compound; case; method; remark; result
gaseous InH2(SiMe3); name: dihydrido(trimethylsilyl)indium; binary-encounter-Bethe (BEB) theory on Hartree-Fock orbitals with an ωB97M-V threshold; not checked against measurements; "total electron impact ionisation cross-section at 70 eV 17.0 Å²; total electron impact ionisation cross-section at 100 eV 16.3 Å²; total electron impact ionisation cross-section at 200 eV 12.8 Å²; total electron impact ionisation cross-section at 500 eV 7.51 Å²; total electron impact ionisation cross-section at 1000 eV 4.57 Å²"
amorphous In-Ga-Zn oxide (In:Ga:Zn = 2:1:1); "In atom (bonded to 6 O; 3.60 Å from the defect) at interstitial H (charge -1; as H on metal; nearest metals Ga at 1.6 Å, Zn at 2.4 Å, In at 2.7 Å, In at 3.3 Å and In at 3.3 Å)"; r2SCAN; "such values missed their lab check, which had only other elements; a learned potential made the glass; usually not the lowest form at this charge"; "¹¹⁵In NMR quadrupolar coupling parameter C_Q -170 MHz; EFG tensor asymmetry 0.71"